Simulation summary

When Hf₂ZrNi₄As₄ (hafnium zirconium nickel arsenide) in I4̄2m is calculated with r2SCAN+rVV10, the mean atomic volume is 17.1 Å³ per atom.